First-principles data

cyclo[CH2CH2CHCHCH] adsorbed on Al/Ru-terminated RuAl(110) by rev-vdW-DF2 (remark: this method missed its lab check) => reaction energy of formation from gaseous CH4 and gaseous H2 3.75 eV
quartz (silicon dioxide) (P3221), Ga-for-Si substitution paired with a Ga-for-Si substitution, charge -1, spin 1/2, about C1 symmetry, nucleus: Ga with 4 O at 1.77 to 1.92 Å, part of the defect, 1.92 Å from the atom with the most spin by HSE06 hybrid DFT => nuclear quadrupole coupling constant (NQCC) of gallium-69 40.5 MHz, asymmetry parameter η 0.24, ∫(ρ↑ − ρ↓) dV over the atom's Voronoi cell -0.005 electrons, integrated s spin density inside the atomic PAW sphere -0.004 electrons, Np↑ − Np↓ in the atom's PAW sphere -0.010 electrons, d-orbital spin population in the atom's PAW sphere 0.003 electrons
potassium-doped tetragonal ZrO2 (space group P42/nmc) with K on 6.25% of its cation sites and compensating vacancies on 4.69% of its O sites, σ = 0, single SQS configuration, Zr30K2O61 by HSE06 on r²SCAN+rVV10 geometries (remark: the same calculation in r2SCAN+rVV10 missed its lab check; a more distorted form of the stress-free polar phase is lower; the tetragonal cell is distorted, and is tetragonal only on average; nearer to cubic than to tetragonal) => relative energy with respect to the ferroelectric Pca2_1 phase -64.4 meV per formula unit
amorphous Ga-Zn oxide (Ga:Zn = 1:1), O atom (bonded to 1 Ga and 3 Zn; 2.99 Å from the defect) at interstitial H (charge -1; as H on metal; nearest metals Zn at 1.6 Å, Zn at 1.8 Å, Ga at 3.1 Å, Ga at 3.2 Å and Zn at 3.3 Å) by r2SCAN meta-GGA (remark: not checked against measurements; a learned potential made the glass; usually not the lowest form at this charge; without the cell's charged background, about 0.2 eV higher per unit of positive charge; with the core hole its sign may differ) => initial-state chemical shift of the O 1s binding energy from its mean in the defect-free film 0.27 eV, initial-state ΔBE(O 1s) vs. the same atom without the defect 0.02 eV